DFT results

Within DFT (r2SCAN), interstitial H in amorphous In-Zn oxide (In:Zn = 1:3) (153-atom sample no. 7) (remark: a learned potential made the glass; not checked against measurements) is found to have an average site energy over all O sites, referenced to the lowest-energy configuration found, q = +1 of 0.86 eV and a SD of the energy over all O sites, q = +1 of 0.37 eV.

Within DFT (r2SCAN), an O vacancy in amorphous In-Zn oxide (In:Zn = 1:1) (162-atom sample no. 7) (remark: a learned potential made the glass; not checked against measurements) is found to have a mean energy over all O sites relative to the most stable form found, charge +2, each only locally relaxed of 1.40 eV and a site-to-site standard deviation of the energy across all O sites, charge state +2, local relaxation only of 0.58 eV.